{"formula": "SrPdF6", "sg": "R-3m", "xc": "DFT-HSE06", "calculated Eg [eV]": 4.31}